First-principles data

r2SCAN+rVV10 gives one Ne atom on free-standing monolayer h-BN with a four-atom hole (one N and its three neighbours) whose 6 rim atoms are replaced by O (at its physisorption site) an absolute height relative to the sheet midplane of 1.72 angstrom, a distance to the defect center projected onto the sheet plane of 0.02 angstrom, a Bader effective charge of Ne of -0.01 e, a distance from the guest Ne to the nearest O atom in the sheet of 3.07 angstrom, a max. atomic displacement (sheet) of 0.01 angstrom and a magnetic moment from the integrated net spin density of 0.00 μB. r2SCAN+rVV10 predicts that Y (single atom) / free-standing pristine 1L 1T-SnS2 (relaxed adsorption geometry) (remark: this method missed its lab check) has a d⊥ from the sheet mid-plane of 2.70 angstrom. r2SCAN+rVV10 predicts that a single F atom interacting with a perfect free-standing monolayer of 1H-WS2 (at the landing position) has an absolute height relative to the sheet midplane of 3.28 angstrom, a Bader effective charge of F of -0.53 e, a magnetic moment in the PAW sphere of F of 0.29 μB, a distance from the guest F to the nearest S atom in the sheet of 1.88 angstrom, a max. atomic displacement (sheet) of 0.04 angstrom and a magnetic moment from the integrated net spin density of 1 μB. r2SCAN+rVV10 predicts that one Ir atom on free-standing graphene with a 21.8° tilt boundary of pentagons and heptagons (where it lands) (remark: this method missed its lab check) has a d⊥ from the sheet mid-plane of 1.84 angstrom. r2SCAN+rVV10 gives a lone aluminum (Al) atom on free-standing pristine monolayer h-BN, lattice stretched 4% in both in-plane directions (relaxed adsorption geometry) (remark: this method missed its lab check) a d⊥ from the sheet mid-plane of 2.32 angstrom. r2SCAN+rVV10 gives isolated Ru atom on free-standing monolayer 1H-MoS2 containing a tilt grain boundary of misorientation angle 21.8° made of 5- and 7-membered rings with Mo-Mo homoelemental bonds (relaxed adsorption geometry) (remark: this method missed its lab check) a d⊥ from the sheet mid-plane of 1.20 angstrom. r2SCAN+rVV10 gives one Bi atom on substrate-free monolayer 1H-MoSe2 with one vacant Mo site (relaxed adsorption geometry) (remark: this method missed its lab check) a d⊥ from the sheet mid-plane of 2.83 angstrom. r2SCAN+rVV10 gives atomic Se (one atom) on free-standing graphene with a single-ring hexavacancy lined by 6 N atoms in place of its rim carbons (at its deepest site) an absolute height relative to the sheet midplane of 0.00 angstrom, a Bader effective charge of Se of 0.87 e, a magnetic moment in the PAW sphere of Se of 0.02 μB, a distance from the guest Se to the nearest N atom in the sheet of 1.99 angstrom and a max. atomic displacement (sheet) of 0.09 angstrom. r2SCAN+rVV10 gives single Rh atom on freestanding graphene with a divacancy reconstructed into three pentagons and three heptagons (at the transition state for crossing the sheet) a d⊥ from the sheet mid-plane of 0.08 angstrom, a QB(Rh) of 0.60 e, a minimum Rh–C separation of 1.85 angstrom and a distortion energy of the sheet of 8.10 eV. r2SCAN+rVV10 predicts that Ta (single atom) / free-standing pristine 1L 1T-TiS2 (at the transition state for crossing the sheet) has a d⊥ from the sheet mid-plane of 0.79 angstrom, a QB(Ta) of 1.56 e, a Hirshfeld spin moment of Ta of 0.02 μB, a spin moment of the whole cell (N↑ − N↓) of 1 μB, a minimum Ta–S separation of 2.27 angstrom and a minimum Ta–Ti separation of 2.70 angstrom. r2SCAN+rVV10 gives one Cu atom on free-standing graphene with a 21.8° tilt boundary of pentagons and heptagons (at the transition state for passing through) a d⊥ from the sheet mid-plane of 0.17 angstrom, a QB(Cu) of 0.76 e, a Hirshfeld spin moment of Cu of 0.00 μB, a spin moment of the whole cell (N↑ − N↓) of 0 μB, a minimum Cu–C separation of 1.68 angstrom and a distortion energy of the sheet of 6.01 eV. r2SCAN+rVV10 predicts that one Kr atom on free-standing graphene with a six-atom hole (one ring) whose 6 rim atoms are replaced by N (at the transition state for passing through) has an absolute height relative to the sheet midplane of 0.00 angstrom, a distance to the defect center projected onto the sheet plane of 0.00 angstrom, a Bader effective charge of Kr of -0.01 e, a distance from the guest Kr to the nearest N atom in the sheet of 2.87 angstrom, a pore dilation (average lateral displacement of the closest sheet atoms away from the guest species) of 0.04 angstrom and a max. atomic displacement (sheet) of 0.04 angstrom. r2SCAN+rVV10 gives one Zr atom on free-standing graphene bearing a double vacancy with 4 rim substitutions alternating between N and O (at the site of strongest binding) a d⊥ from the sheet mid-plane of 0.34 angstrom, a QB(Zr) of 2.23 e, a Hirshfeld spin moment of Zr of 0.00 μB, a spin moment of the whole cell (N↑ − N↓) of 0 μB, a minimum Zr–O separation of 1.97 angstrom and a minimum Zr–N separation of 2.10 angstrom. r2SCAN+rVV10 gives one Cd adatom on free-standing graphene with a H-saturated four-atom hole (one C and its three neighbours removed), one H per each of 6 edge atoms (at the transition state for crossing the sheet) a d⊥ from the sheet mid-plane of 0.03 angstrom, a QB(Cd) of 0.77 e, a Hirshfeld spin moment of Cd of 0.00 μB, a spin moment of the whole cell (N↑ − N↓) of 0 μB, a minimum Cd–C separation of 2.20 angstrom and a distortion energy of the sheet of 2.16 eV. r2SCAN+rVV10 gives one Mn atom on free-standing monolayer h-BN with a four-atom hole (one N and its three neighbours) whose 6 rim atoms are replaced by O (where it lands) (remark: this method missed its lab check) a d⊥ from the sheet mid-plane of 2.24 angstrom. r2SCAN+rVV10 predicts that one Y atom on free-standing pristine monolayer 1T-PtSe2 (at the transition state for passing through) has a d⊥ from the sheet mid-plane of 0.00 angstrom, a QB(Y) of 1.88 e, a minimum Y–Pt separation of 2.68 angstrom, a minimum Y–Se separation of 2.77 angstrom and a distortion energy of the sheet of 6.43 eV. r2SCAN+rVV10 predicts that one Na atom on free-standing monolayer 1H-WS2 with one W vacancy (where it lands) (remark: this method missed its lab check) has a d⊥ from the sheet mid-plane of 3.40 angstrom. r2SCAN+rVV10 gives isolated Au atom on suspended pristine graphene (at the transition state for crossing the sheet) a d⊥ from the sheet mid-plane of 0.86 angstrom, a QB(Au) of 0.45 e, a Hirshfeld spin moment of Au of 0.09 μB, a spin moment of the whole cell (N↑ − N↓) of 1 μB, a minimum Au–C separation of 2.01 angstrom and a distortion energy of the sheet of 14.49 eV. r2SCAN+rVV10 predicts that one Pt atom on free-standing monolayer 1H-MoS2 with a 21.8° tilt boundary of pentagons and heptagons, with Mo-Mo bonds (at the transition state for passing through) has a d⊥ from the sheet mid-plane of 0.13 angstrom, a QB(Pt) of -0.42 e, a Hirshfeld spin moment of Pt of 0.00 μB, a spin moment of the whole cell (N↑ − N↓) of 0 μB, a minimum Pt–S separation of 2.37 angstrom and a minimum Pt–Mo separation of 2.48 angstrom. r2SCAN+rVV10 predicts that one Cu atom on free-standing monolayer 1T-SnS2 with two S vacancies, one in each face and as close as they can be (at the transition state for passing through) has a d⊥ from the sheet mid-plane of 1.81 angstrom, a QB(Cu) of 0.35 e, a Hirshfeld spin moment of Cu of 0.18 μB, a spin moment of the whole cell (N↑ − N↓) of 1 μB, a minimum Cu–S separation of 2.23 angstrom and a minimum Cu–Sn separation of 2.48 angstrom. r2SCAN+rVV10 gives one Al atom on free-standing pristine monolayer 1H-MoS2 (where it lands) (remark: this method missed its lab check) a d⊥ from the sheet mid-plane of 3.29 angstrom. r2SCAN+rVV10 predicts that one copper atom on an unsupported 1H-MoTe2 monolayer with a pair of tellurium vacancies stacked directly above one another in the two faces (at the transition state for crossing the sheet) has a d⊥ from the sheet mid-plane of 0.00 angstrom, a QB(Cu) of -0.16 e, a Hirshfeld spin moment of Cu of 0.06 μB, a spin moment of the whole cell (N↑ − N↓) of 1 μB, a minimum Cu–Mo separation of 2.40 angstrom and a minimum Cu–Te separation of 2.69 angstrom. r2SCAN+rVV10 predicts that lone Sr atom on a substrate-free h-BN monolayer with a four-atom hole left by taking out one N and its three nearest neighbours (at the transition state for crossing the sheet) has a d⊥ from the sheet mid-plane of 0.53 angstrom, a QB(Sr) of 1.65 e, a Hirshfeld spin moment of Sr of 0.00 μB, a spin moment of the whole cell (N↑ − N↓) of 0 μB, a minimum Sr–N separation of 2.57 angstrom and a minimum Sr–B separation of 2.88 angstrom. r2SCAN+rVV10 gives Mg (single atom) / free-standing 1L h-BN with divacancy (relaxed adsorption geometry) (remark: this method missed its lab check) a d⊥ from the sheet mid-plane of 0.86 angstrom. rev-vdW-DF2 predicts that isolated Nb atom on a suspended pristine 1H-NbS2 monolayer (at the transition state for crossing the sheet) has a d⊥ from the sheet mid-plane of 0.46 angstrom, a QB(Nb) of 1.39 e, a Hirshfeld spin moment of Nb of 0.00 μB, a spin moment of the whole cell (N↑ − N↓) of 0 μB, a minimum Nb–S separation of 2.33 angstrom and a nearest-neighbor Nb-Nb distance of 2.68 angstrom. r2SCAN+rVV10 gives Fe (single atom) / free-standing pristine 1L 1T-ZrS2 (at the transition state for crossing the sheet) a d⊥ from the sheet mid-plane of 0.20 angstrom, a QB(Fe) of 0.49 e, a Hirshfeld spin moment of Fe of 2.49 μB, a spin moment of the whole cell (N↑ − N↓) of 2 μB, a minimum Fe–S separation of 2.18 angstrom and a minimum Fe–Zr separation of 2.48 angstrom. r2SCAN+rVV10 predicts that one Pd atom on free-standing monolayer 1H-MoSe2 with one Mo vacancy (where it lands) (remark: this method missed its lab check) has a d⊥ from the sheet mid-plane of 0.20 angstrom. r2SCAN+rVV10 predicts that one Mo atom on free-standing monolayer 1H-MoS2 with Re in place of one Mo (relaxed adsorption geometry) (remark: this method missed its lab check) has a d⊥ from the sheet mid-plane of 2.60 angstrom. r2SCAN+rVV10 predicts that one Y atom on free-standing graphene with a divacancy whose 4 rim atoms each carry one H (at the transition state for passing through) has a d⊥ from the sheet mid-plane of 0.00 angstrom, a QB(Y) of 1.70 e, a minimum Y–C separation of 2.27 angstrom, a minimum Y–H separation of 2.28 angstrom and a distortion energy of the sheet of 3.30 eV. r2SCAN+rVV10 gives one Ag atom on free-standing monolayer 1T-HfS2 with two S vacancies, one in each face and as close as they can be (at the transition state for passing through) a d⊥ from the sheet mid-plane of 0.06 angstrom, a QB(Ag) of -0.50 e, a minimum Ag–Hf separation of 2.57 angstrom, a minimum Ag–S separation of 2.63 angstrom and a distortion energy of the sheet of 0.65 eV. r2SCAN+rVV10 gives a single Al adatom on free-standing pristine graphene under 6% biaxial tensile strain (at the transition state for crossing the sheet) a d⊥ from the sheet mid-plane of 0.00 angstrom, a QB(Al) of 2.41 e, a Hirshfeld spin moment of Al of 0.08 μB, a spin moment of the whole cell (N↑ − N↓) of 1 μB, a minimum Al–C separation of 1.82 angstrom and a distortion energy of the sheet of 9.99 eV. r2SCAN+rVV10 predicts that one Ne atom on free-standing graphene with a divacancy (in its physisorption well) has an absolute height relative to the sheet midplane of 2.77 angstrom, a distance to the defect center projected onto the sheet plane of 0.03 angstrom, a Bader effective charge of Ne of -0.01 e, a distance from the guest Ne to the nearest C atom in the sheet of 3.27 angstrom, a max. atomic displacement (sheet) of 0.00 angstrom and a magnetic moment from the integrated net spin density of 0.00 μB.